When YAlCO (space group No. 186) is calculated with a calculation of effective masses (r2SCAN on HSE06's structure, without spin-orbit coupling), the conduction-band density of states effective mass is 1.49 m₀, the hole DOS mass is 1.87 m₀, the average effective mass of holes is 0.97 m₀, the closest approach in energy of the next band to the lowest conduction band in the vicinity of the CBM is 0.18 eV, the m*e along the lightest axis is 0.38 m₀ and the largest principal value of the conduction-band effective mass tensor is 1.55 m₀.
We ran r2SCAN+rVV10 on Zn₂SeS (space group No. 115) and found that its conduction-band density of states effective mass is 0.17 m₀, its hole DOS mass is 1.49 m₀, its closest approach in energy of the next band to the lowest conduction band in the vicinity of the CBM is 1.18 eV, its m*e along the lightest axis is 0.17 m₀, its largest principal value of the conduction-band effective mass tensor is 0.17 m₀ and its energy of the lowest opposite-spin conduction state above the conduction band minimum is 0.00 eV.